nickel orthoborate [Pnnm]
functional: DFT-r2SCAN
bulk modulus B_0: 170 GPa

Bi₃SnPt₂ [Pm]
functional: r2SCAN+rVV10
bulk modulus B_0: 96 GPa

NaSbI4 [P2/c], temperature: 600, bands: hse06, carriers: holes, doping: 19
functional: strained cells' stresses (r2SCAN+rVV10)
longitudinal modulus C_L as entered in AMSET: 20 GPa

Sc2SiTe [R-3m]
functional: r2SCAN+rVV10
average volume per atom: 23 Å^3/atom